amorphous indium gallium zinc oxide with an atomic ratio of In:Ga:Zn = 2:1:1, In atom (neighbours O at 2.00, 2.03, 2.09 and 2.12 Å; nearest metal In at 3.16 Å; 2.61 Å from the defect) at an O vacancy (charge +2; the missing O was bonded to 3 In and 1 Zn; nearest metals In at 2.4 Å, Zn at 2.5 Å, In at 2.6 Å, In at 2.6 Å and In at 3.4 Å) | HSE06 on r2SCAN geometries (remark: such values missed their lab check, which had only other elements; a learned potential made the glass) | ¹¹⁵In NMR quadrupolar coupling parameter C_Q: 491 MHz | η<sub>Q</sub>: 0.49
the reaction cyclo[CH(Si)CHCHCHCH]* → (Cp)* + Si* on Si-terminated ZrSi2(021) (axes c < a < b) | r2SCAN+rVV10//rev-vdW-DF2 (remark: not checked against measurements) | surface reaction energy ΔE, each adsorbate in its own cell: -0.22 eV
benzene adsorbed on bare CoSi2(111), ending in a Si-Co-Si trilayer, coverage 0.91 × 10¹⁴ cm⁻², molecular state | r2SCAN+rVV10 (remark: not checked against measurements) | adsorbate binding energy E<sub>b</sub> (more negative = stronger binding): -1.05 eV
GaEt3 adsorbed on Ru(0001), with a quarter layer of O in hcp hollows (2×2), coverage 0.99 per nm², reacted: split into GaC4H10 (on Ru) and C2H5 (on Ru), 1 Ga-C bond opened | vdW-DF2 (remark: not checked against measurements; other products may be lower) | reactive adsorption energy from the gas (negative if exothermic): -1.37 eV
bare Pt(111), reaction [C2H4O]H* + HfCl4 → [C2H4O]HfCl3* + HCl at a full inhibitor layer of ethanol (bound by EtOH → C2H5O* + ½ H2; 4.2 per nm²), 1.67 nm² cell | optB88-vdW//r2SCAN+rVV10 (remark: not checked against measurements; the reference layer relaxed to a lower form) | net reaction energy with reactants and products at infinite separation: -0.25 eV
vapor-phase Se(SiH<sub>3</sub>) splitting into one selenium atom and SiH<sub>3</sub> | PBE0-D3(BJ)//ωB97X-D3(BJ) (remark: not checked against measurements) | energy required to break the bond at T = 0 K: 3.17 eV
clean (110) surface of tungsten, C atom (in C2H5; bonded to 2 H and C, and to 3 W of the surface; one of 2 alike) of reacted AlEt3 (split into C2H5Al (on W) and 2 × C2H5 (on W)), at a coverage of 0.88/nm² | RPBE ΔSCF on r2SCAN+rVV10 geometries (remark: its lab check passed, but had no case like this; other products may be lower) | E<sub>B</sub>(C 1s) (E<sub>F</sub> = 0, calibrated to one experimental line): 285.00 eV
elementary step Ta(NH)Br<sub>5</sub>* → Ta(NH)Br<sub>4</sub>* + Br* on the N-terminated (10-11) surface of ε-phase TaN | rev-vdW-DF2 (remark: this method puts whole depositions too far uphill) | surface reaction energy ΔE, each adsorbate in its own cell: -2.84 eV
methylated amorphous SiO<sub>2</sub> with 2.8 Si-CH<sub>3</sub>/nm² and 1.4 OH/nm² (model of SiOCH), reaction RuCpEt(CO)2 → Ru(C5H5)Et(CO)* + CO (RuCpEt(CO)2 = dicarbonyl(cyclopentadienyl)(ethyl)ruthenium) at a full inhibitor layer of bis(dimethylamino)dimethylsilane (bound by SiMe2(NMe2)2 + H* → SiC4H12N* + C2H7N; 0.7 per nm²), in-plane cell area 1.45 nm², pressure of the gas 10 Pa | transition-state theory on r2SCAN+rVV10 (remark: not checked against measurements; from a constrained structure, not a true saddle; one patch of a glass that a learned potential made; the slab may have a lower form; with estimated vibrations) | log10 of the net turnover frequency in s⁻¹ at 150 °C, neglecting competing reactions: -29.3 | log10 of the net turnover frequency in s⁻¹ at 250 °C, neglecting competing reactions: -24.0 | log10 of the net turnover frequency in s⁻¹ at 350 °C, neglecting competing reactions: -20.4
zincite (ZnO), nitrogen at the oxygen position paired with nitrogen at the oxygen position, charge -1, spin 1/2, about Cs symmetry, nucleus: Zn with 1 N at 1.93 Å and 3 O at 2.00 to 2.01 Å, 1.93 Å from the atom with the most spin, mean of 2 alike | DD-PBE0 on HSE06 geometries (remark: the isotropic part lacks core polarization) | ⁶⁷Zn Fermi contact parameter a: -15.9 MHz | ⁶⁷Zn anisotropic hyperfine constant b (A∥ = a + 2b): -1.14 MHz
one F atom replacing one O atom in amorphous In-Ga-Zn oxide (In:Ga:Zn atomic ratio 10:1:1), on O site, pre-defect bond distances to Ga/In/In = 1.87/2.19/2.31 Å | HISS (remark: a learned potential made the glass; not checked against measurements; one site in one model) | incorporation energy of ½F<sub>2</sub> into the O vacancy (initial charge 0, final charge +1, Fermi energy at the CBM, negative if exothermic): -5.44 eV | incorporation energy of ½F<sub>2</sub> into the O vacancy (initial charge +2, final charge +1, Fermi energy at the CBM, negative if exothermic): -5.03 eV
rock salt AlN with Y on 4.17% of the cation sites, stress-free, one quasi-random Al46Y2N48 cell | r2SCAN+rVV10 | cell volume normalized per cation site: 17.03 Å³